C6H12MgO14P2 (No. 2) by r2SCAN and r2SCAN+rVV10 => high-frequency relative permittivity 2.53, lattice contribution to the permittivity ε_latt 1.67, RI 1.59, birefringence 0.169, reflectance in the transparent region below the gap 0.052, high-frequency polarizability α∞ 25.3 Å³ per formula unit
h-MnScO3 by HSE06 => high-frequency relative permittivity 4.79, RI 2.19, birefringence 0.140, reflectance in the transparent region below the gap 0.139, high-frequency polarizability α∞ 7.33 Å³ per formula unit
Cu2ZrSe3 (C2/m) by r2SCAN => high-frequency relative permittivity 10.4, lattice contribution to the permittivity ε_latt 5.55, RI 3.23, birefringence 0.508, reflectance in the transparent region below the gap 0.278, high-frequency polarizability α∞ 23.1 Å³ per formula unit
MgIn2N2 (No. 166) by HSE06 => high-frequency relative permittivity 8.29, RI 2.88, birefringence 0.215, reflectance in the transparent region below the gap 0.235, high-frequency polarizability α∞ 12.3 Å³ per formula unit